DFT results

Within PET-MAD-S 1.6 (machine-learned potential), Na3WO3F3 [R3] is found to have a VRH shear modulus G of 27.85 GPa, a Hill-averaged Young's modulus of 70.87 GPa, an elastic stiffness coefficient c11 of 96.75 GPa, an elastic stiffness coefficient c12 of 38.94 GPa, an elastic stiffness coefficient c13 of 32.06 GPa and an elastic stiffness coefficient c33 of 73.23 GPa.